DFT results

At the DFT-PBEsol level, In₂Ga₃As₃N₂ (space group #5) shows a B0 of 90 GPa.
At the PET-OMAD-S+D3(BJ) (machine-learned potential) level, In₅GaSe₆ (space group #8) shows a B0 of 35 GPa.
At the PET-OMAD-S+D3(BJ) (machine-learned potential) level, K₂AuAs (space group #63) shows a B0 of 28 GPa.
At the SevenNet-0 (machine-learned potential) level, Nb₃Zr₂N₅ (space group #12) shows a B0 of 276 GPa.
At the MACE-MPA-0 (machine-learned potential) level, LiBaGaP2 (space group I-4m2) shows a B0 of 45 GPa.
At the PET-OMat-S (machine-learned potential) level, Fe₁₂SnPbBi₂ (space group #187) shows a B0 of 82 GPa.
According to DFT-PBE, SrLa₂O₄ (space group #63) has a B0 of 90 GPa.
At the vdW-DF-cx level, CdI2-type magnesium diiodide (space group #164) shows a B0 of 19 GPa.
According to DFT-PBEsol, HfTiCo₂Sb₂ (space group #160) has a B0 of 156 GPa.
As measured, ZrGeO4 (I41/a) has a bulk modulus of 238 GPa. According to rigid-ion Morse (force field), ZrGeO₄ (zirconium orthogermanate) (space group #65) has a B0 of 275 GPa.
At the DFT-PBE level, InAlPSb (space group Pm) shows a B0 of 53 GPa.
At the MACE-MPA-0 (machine-learned potential) level, CoPtSi₂ (space group #4) shows a B0 of 207 GPa.
At the PET-OMat-S (machine-learned potential) level, GeSi₃C₃Sn (space group #156) shows a B0 of 129 GPa.
According to DFT-PBE, HgReO3 (space group Pm-3m) has a B0 of 214 GPa.
According to MACE-MPA-0 (machine-learned potential), Co₄HfZrSi₄ (space group #12) has a B0 of 189 GPa.
According to DFT-PBEsol, GeBiTe₂ (space group #10) has a B0 of 53 GPa.